First-principles data

Compound & Symmetry & Case & Theory & Remark & Result \\
\hline
amorphous Al2O3 between TiN(001) electrodes & - & Ti atom (bonded to 5 N at 2.02 to 2.21 Å; 2.2 Å from the defect's centre; in the electrode's outer plane) at an O vacancy (2.2 Å into the amorphous Al2O3 from the electrode's outer plane) in a stack & PBEsol ΔSCF on r²SCAN geometries & atoms' shifts narrowly missed their lab check; one small model of the interface; the stack has a lower, rebuilt form & E_B(Ti 2p, with defect) − E_B(Ti 2p, same atom without defect) -0.07 eV; initial-state contribution to the Ti 2p core-level shift relative to the same atom without the defect -0.07 eV; final-state component of the Ti 2p CLS vs. the same atom in the defect-free cell 0.00 eV \\
amorphous HfO2 between TiN(001) electrodes & - & Ti atom (bonded to 6 N at 2.08 to 2.22 Å; bonded to the added N; in the electrode's outer plane) at interstitial N (2.2 Å into the amorphous HfO2 from the electrode's outer plane) in a stack & PBEsol ΔSCF on r²SCAN geometries & atoms' shifts narrowly missed their lab check; one small model of the interface; the stack has a lower, rebuilt form; includes a wider rearrangement of the stack & E_B(Ti 2p, with defect) − E_B(Ti 2p, same atom without defect) 0.18 eV; initial-state contribution to the Ti 2p core-level shift relative to the same atom without the defect 0.13 eV; final-state component of the Ti 2p CLS vs. the same atom in the defect-free cell 0.05 eV \\
antiferrodistortive strontium titanate & - & Os on the Ti site, charge +4, atom: Ti with 6 O at 1.92 to 2.01 Å, 5.5 Å from the defect & HSE06 ΔSCF on r²SCAN geometries & such values missed their lab check, which had only other elements & Ti 2p core-electron binding energy shift (ΔCEBE) relative to the pristine lattice 0.13 eV \\
rutile TiO2 & P42/mnm & Re on Ti's site, charge +3, atom: Ti with 6 O at 1.88 to 2.10 Å, 3.7 Å from the defect & HSE06 ΔSCF on r²SCAN geometries & such values missed their lab check, which had only other elements & Ti 2p core-electron binding energy shift (ΔCEBE) relative to the pristine lattice -0.08 eV \\